First-principles data

Within LAK ΔSCF on r2SCAN geometries, a Pt atom (bonded to 1 O at 2.03 Å and 9 Pt at 2.70 to 3.00 Å; in the electrode's outer plane) in a stack of amorphous HfO2 between Pt(111) electrodes (remark: atoms' shifts narrowly missed their lab check; one small model of the interface; the stack has a lower, rebuilt form) is found to have a XPS binding-energy shift of Pt 4f referenced to the average line in the electrode's interior of 0.45 eV.
Within LAK ΔSCF on r2SCAN geometries, a Pt atom (bonded to 1 Si at 2.29 Å and 9 Pt at 2.69 to 3.01 Å; 0.3 Å outside the electrode's outer plane) in a stack of amorphous SiO₂ film between (111)-oriented platinum electrodes (remark: atoms' shifts narrowly missed their lab check; one small model of the interface; the stack has a lower, rebuilt form) is found to have a XPS binding-energy shift of Pt 4f referenced to the average line in the electrode's interior of 0.36 eV.
An interstitial platinum atom in beta-silicon nitride (charge 0, atom: Pt with 9 N at 2.37 to 2.92 Å and 5 Si at 2.67 to 3.06 Å, part of the defect) was studied in PBEsol ΔSCF on r2SCAN geometries (remark: such values missed their lab check, which had only other elements; less sure, as charge may have moved towards the hole), where its Pt 4f core-level shift with respect to Pt_Si in the 0 charge state equals -3.83 eV.